Computed values

When tetragonal GdNaO₂ (space group I4₁/amd, No. 141) ((001) plane strained biaxially by +1%) is calculated with LDA+U, the magnetization M is 1.75 Bohr magnetons per atom.